DFT results

ωB97M-V//r2SCAN+rVV10 predicts that triisobutylaluminium adsorbed on a full inhibitor layer of (dimethylamino)trimethylsilane (bound by SiMe3(NMe2) + H* → SiC3H9* + C2H7N; 0.7 per nm²) on methylated a-SiO2 representing SiOCH, with surface densities of 2.8 nm⁻² for Si-CH3 and 1.4 nm⁻² for OH (lateral cell area: 1.45 nm²) (remark: not checked against measurements; one patch of a glass that a learned potential made; the slab may have a lower form) has a molecular E_ads, negative for exothermic adsorption of -0.97 eV. ωB97M-V//r2SCAN+rVV10 gives MoF6 adsorbed on GaN(0001) with θ(OH) = 0.75 and θ(H2O) = 0.25 per top-layer Ga atom (lateral cell area: 1.05 nm²) (remark: not checked against measurements; includes a surface proton's move; the polar slab has an unscreened field; the slab has a lower form) a molecular E_ads, negative for exothermic adsorption of -1.58 eV. optB88-vdW//r2SCAN+rVV10 predicts that tricarbonyl(trimethylenemethane)ruthenium adsorbed on a full inhibitor layer of butanethiol (bound by BuSH → C4H9S* + H*; 4.4 per nm²) on adsorbate-free (010) face of NiSi (Miller indices referred to the Pnma cell with b shortest) (lateral cell area: 1.13 nm²) (remark: not checked against measurements; the slab has a lower form) has a molecular E_ads, negative for exothermic adsorption of -0.76 eV. rev-vdW-DF2//r2SCAN+rVV10 gives tetrakis(dimethylamido)hafnium adsorbed on a full inhibitor layer of 1-hexene (bound by BuCHCH2 → C6H11* + ½ H2; 3.4 per nm²), less one molecule per cell, on clean W(110) surface (lateral cell area: 1.48 nm²) (remark: not checked against measurements) a molecular E_ads, negative for exothermic adsorption of -0.79 eV. optB88-vdW//r2SCAN+rVV10 predicts that Mo(CO)6 adsorbed on a full inhibitor layer of butylamine (bound by BuNH2 → C4H10N* + ½ H2; 5.6 per nm²) on pristine (100) surface of TiN (lateral cell area: 1.78 nm²) (remark: not checked against measurements; its electronic state is in doubt) has a molecular E_ads, negative for exothermic adsorption of -0.42 eV. optB88-vdW//r2SCAN+rVV10 gives tetrakis(dimethylamido)hafnium adsorbed on a full inhibitor layer of benzoic acid (bound by PhCOOH + NH2* → C7H5O2* + NH3; 4.3 per nm²), less one molecule per cell, on amorphous Si3N4 with surface densities of 4.3 NH2 and 4.3 NH per nm² (lateral cell area: 1.16 nm²) (remark: not checked against measurements; one patch of a glass that a learned potential made; the slab has a lower form) a molecular E_ads, negative for exothermic adsorption of -1.00 eV. optB88-vdW//r2SCAN+rVV10 gives HfCl4 adsorbed on OH/H-terminated Si0.5Ge0.5(100) (Si-OH and Ge-H on every dimer, alternating from side to side along the row) (lateral cell area: 1.22 nm²) (remark: not checked against measurements; one random arrangement of the alloy) a molecular E_ads, negative for exothermic adsorption of -1.22 eV. ωB97M-V//r2SCAN+rVV10 gives bis(cyclopentadienyl)ruthenium adsorbed on amorphous Al2O3 with 7.2 F per nm² (1.11 nm² cell) (remark: not checked against measurements; one patch of a glass that a learned potential made; the slab has a lower form) a molecular E_ads, negative for exothermic adsorption of -1.06 eV. r2SCAN+rVV10 predicts that H2 adsorbed on Si(100)-(2×1), with one H on each dimer atom, carrying the product of RuO4 → RuO3* + O* (with further changes of bonds, opening one of the surface's Si-Si bonds, with one of its O inserted into a bond of the surface) (1.18 nm² cell) (remark: not checked against measurements; the precursor's own reaction is doubtful; the reference surface relaxed to a lower form) has a molecular E_ads, negative for exothermic adsorption of -0.07 eV. r2SCAN+rVV10 gives HfCl4 adsorbed on a full inhibitor layer of 1,2-ethanedithiol (bound by ethanedithiol → C2H5S2* + ½ H2; 6.1 per nm²) on clean Cu(111) surface (lateral cell area: 1.48 nm²) (remark: not checked against measurements) a molecular E_ads, negative for exothermic adsorption of -0.72 eV. optB88-vdW//r2SCAN+rVV10 gives tricarbonyl(trimethylenemethane)ruthenium adsorbed on a full inhibitor layer of aniline (bound by aniline + OH* → C6H6N* + H2O; 4.3 per nm²) on amorphous InGaZnO4 with 6.9×10¹⁴ OH/cm² (lateral cell area: 1.16 nm²) (remark: not checked against measurements; one patch of a glass that a learned potential made; the slab has a lower form) a molecular E_ads, negative for exothermic adsorption of -0.73 eV. HSE06-D3(BJ)//r2SCAN+rVV10 gives H2 adsorbed on amorphous MoO3 with 4.1 OH per nm² (a model of molybdenum's native oxide), carrying the product of O-H* + MoO2(acac)2 → O-MoO2(acac)* + Hacac (lateral cell area: 1.46 nm²) (remark: not checked against measurements; one patch of a glass that a learned potential made; the precursor's own reaction is doubtful) a molecular E_ads, negative for exothermic adsorption of -0.11 eV. rev-vdW-DF2//r2SCAN+rVV10 gives HfCl4 adsorbed on a full inhibitor layer of 1,2,4-triazole (bound by triazole + OH* → C2H2N3* + H2O; 4.2 per nm²), less one molecule per cell, on amorphous HfO2 with 6.7×10¹⁴ OH/cm² (lateral cell area: 1.19 nm²) (remark: not checked against measurements; one patch of a glass that a learned potential made; the adsorbed precursor has a lower state, perhaps behind a barrier) a molecular E_ads, negative for exothermic adsorption of -1.25 eV. rev-vdW-DF2//r2SCAN+rVV10 gives H2O adsorbed on a full inhibitor layer of 3-hexyne (bound by hexyne → C6H9* + ½ H2; 3.0 per nm²) on clean Pt(111) surface (lateral cell area: 1.67 nm²) (remark: r2SCAN+rVV10 missed its lab check on layers' densities and losses) a molecular E_ads, negative for exothermic adsorption of -0.23 eV. rev-vdW-DF2//r2SCAN+rVV10 predicts that bis(cyclopentadienyl)cobalt adsorbed on a full inhibitor layer of aniline (bound by aniline → C6H6N* + ½ H2; 1.9 per nm²) on bare Ru(0001) (1.57 nm² cell) (remark: not checked against measurements) has a molecular E_ads, negative for exothermic adsorption of -0.96 eV. optB88-vdW//r2SCAN+rVV10 gives H2 adsorbed on amorphous WO3 with 4.1 OH per nm² (a model of tungsten's native oxide), carrying the product of O-H* + Ru(EtCp)(NC4H4) → O-Ru(EtCp)* + pyrrole (lateral cell area: 1.46 nm²) (remark: not checked against measurements; includes a rearrangement of the surface; one patch of a glass that a learned potential made; the reference surface relaxed to a lower form) a molecular E_ads, negative for exothermic adsorption of -0.39 eV.